We ran DFT-HSE06 on Sb2Se (P21/m) and found that its calculated bandgap is 0.0 eV.
We ran r²SCAN+rVV10 on K2EuI4 (Pbam) and found that its calculated bandgap is 1.4 eV.
We ran DFT-r2SCAN on barium yttrium copper oxide (Ba<sub>4</sub>YCu<sub>3</sub>O<sub>9</sub>) (No. 223) and found that its calculated bandgap is 0.0 eV.
When calcium cobalt silicide (CaCoSi<sub>2</sub>) (No. 11) is calculated with DFT-r2SCAN, the calculated bandgap is 0.0 eV.
When the Ba-La-Ag-Sn compound BaLa<sub>2</sub>Ag<sub>2</sub>Sn<sub>2</sub> (No. 166) is calculated with DFT-r2SCAN, the calculated bandgap is 0.0 eV.
We ran GW (G₀W₀@r²SCAN) on scandium vanadium oxide (ScV<sub>3</sub>O<sub>9</sub>) (No. 15) and found that its calculated bandgap is 4.8 eV.
We ran DFT-HSE06 on lithium magnesium chromium fluoride (LiMgCrF<sub>6</sub>) (No. 163) and found that its calculated bandgap is 6.0 eV.
We ran DFT-r2SCAN on double perovskite barium holmium niobate (remark: 4f levels left out) and found that its calculated bandgap is 3.5 eV.
We ran DFT-HSE06 on calcium palladium scandium oxide (Ca<sub>2</sub>PdScO<sub>6</sub>) (No. 14) and found that its calculated bandgap is 0.2 eV.
When Al<sub>2</sub>(SeO<sub>3</sub>)<sub>3</sub>·6H<sub>2</sub>O (No. 190) is calculated with DFT-HSE06, the calculated bandgap is 6.4 eV.
When K<sub>2</sub>GaB<sub>5</sub>O<sub>10</sub>·4H<sub>2</sub>O (No. 20) is calculated with DFT-HSE06, the calculated bandgap is 6.7 eV.
When Cl<sub>5</sub>ITl<sub>6</sub> (No. 12) is calculated with DFT-HSE06, the calculated bandgap is 2.8 eV.
When Ag<sub>2</sub>Mo<sub>3</sub>O<sub>12</sub>Se (No. 14) is calculated with DFT-HSE06, the calculated bandgap is 2.7 eV.
We ran DFT-r2SCAN on FrLuO2 (P63/mmc) and found that its calculated bandgap is 2.9 eV.
When rubidium sodium strontium bromide (RbNaSr<sub>2</sub>Br<sub>6</sub>) (No. 146) is calculated with r²SCAN+rVV10, the calculated bandgap is 5.0 eV.
When Ba5SiSb2 (Pnma) is calculated with DFT-HSE06, the calculated bandgap is 0.9 eV.
We ran DFT-r2SCAN on BrCdO<sub>4</sub>Tc (No. 12) and found that its calculated bandgap is 2.1 eV.
When cobalt indium bromide (Co<sub>2</sub>InBr<sub>8</sub>) (No. 12) is calculated with r²SCAN+U+rVV10, the calculated bandgap is 0.2 eV.
When potassium samarium terbium oxide (K<sub>2</sub>SmTbO<sub>4</sub>) (No. 10) is calculated with DFT-HSE06 (remark: 4f levels left out), the calculated bandgap is 5.3 eV.
We ran DFT-r2SCAN on the Ti-Ni-Pt-Ga compound Ti<sub>2</sub>NiPtGa<sub>2</sub> (No. 187) and found that its calculated bandgap is 0.0 eV.
When Br<sub>3</sub>NPrSm (No. 12) is calculated with r²SCAN+rVV10 (remark: 4f levels left out), the calculated bandgap is 1.9 eV.
When Li8Bi2Po (Immm) is calculated with DFT-HSE06, the calculated bandgap is 1.1 eV.
We ran DFT-HSE06 on Eu3OsO7 (Cmcm) and found that its calculated bandgap is 1.6 eV.
When palladium platinum selenide (Pd<sub>2</sub>PtSe<sub>6</sub>) (No. 12) is calculated with r²SCAN+rVV10, the calculated bandgap is 0.0 eV.
We ran DFT-HSE06 on lanthanum yttrium neptunium oxide (LaY<sub>2</sub>NpO<sub>8</sub>) (No. 10) and found that its calculated bandgap is 1.4 eV.
When Cl<sub>12</sub>Ge<sub>5</sub>Mn (No. 12) is calculated with DFT-HSE06, the calculated bandgap is 3.5 eV.
We ran DFT-HSE06 on KTeO2F (P21/c) and found that its calculated bandgap is 5.0 eV.
We ran DFT-HSE06 on rubidium manganese protactinium sulfide (RbMnPaS<sub>3</sub>) (No. 63) and found that its calculated bandgap is 0.0 eV.
We ran DFT-HSE06 on Li8ZrO6 (R-3) and found that its calculated bandgap is 6.7 eV.
We ran DFT-r2SCAN on Co2Ni6Ir (C2/m) and found that its calculated bandgap is 0.0 eV.
When AlPoBr (P21/c) is calculated with DFT-HSE06, the calculated bandgap is 3.1 eV.
We ran DFT-HSE06 on ClCoO<sub>4</sub>Tc (No. 2) and found that its calculated bandgap is 2.5 eV.